First-principles data

compound	system	theory	remark	result
AlMe2(OiPr) adsorbed on Si(100)-(2×1), with one OH and one H on each dimer, and every OH on the same side of the row	coverage 0.85 × 10¹⁴ cm⁻², molecular state	r2SCAN+rVV10	-	shortest bond length between an Al atom of the adsorbate and an O atom of the surface 1.94 Å; d_min(H···O) for O-H···O hydrogen bonds donated by the surface 1.63 Å; largest Δd(Al-O) on adsorption 0.061 Å; largest Δd(Al-C) on adsorption 0.021 Å
AlCl₃ adsorbed on an amorphous SiO₂ surface with 2.1 –OTMS and 2.1 OH per nm²	coverage 0.69 × 10¹⁴ cm⁻², molecular state	r2SCAN+rVV10	distant slab atoms move, so it may depend on the cell's size; one small patch, and a learned potential made the glass; the surface is metastable, as it has a lower form	shortest bond length between an Al atom of the adsorbate and an O atom of the surface 1.85 Å; length of the shortest O-H···Cl H-bond, measured from the surface H atom to the acceptor 2.18 Å; largest Δd(Al-Cl) on adsorption 0.061 Å
AlCl₃ adsorbed on TiN(111) whose next N layer is made up entirely of O, with one H per three O, attached to O	coverage 1.08 × 10¹⁴ cm⁻², molecular state	rev-vdW-DF2	an idealized termination	shortest bond length between an Al atom of the adsorbate and an O atom of the surface 1.82 Å
TMA on the clean RuO₂(110) surface	coverage 0.85 × 10¹⁴ cm⁻², molecular state	vdW-DF2	at best metastable, as a reacted form is lower in r2SCAN+rVV10	shortest bond length between an Al atom of the adsorbate and an O atom of the surface 1.86 Å
AlCl3 adsorbed on Ru(0001), with a quarter layer of O in hcp hollows (2×2)	coverage 0.99 per nm², intact	rev-vdW-DF2	-	shortest bond length between an Al atom of the adsorbate and an O atom of the surface 1.81 Å
AlMe2Cl adsorbed on hydroxylated MgO(111), with 13.1 bridging OH per nm²	coverage 1.09 × 10¹⁴ cm⁻², molecular state	r2SCAN+rVV10	-	shortest bond length between an Al atom of the adsorbate and an O atom of the surface 1.86 Å; length of the shortest O-H···Cl H-bond, measured from the surface H atom to the acceptor 2.38 Å; largest Δd(Al-Cl) on adsorption 0.118 Å; largest Δd(Al-C) on adsorption 0.041 Å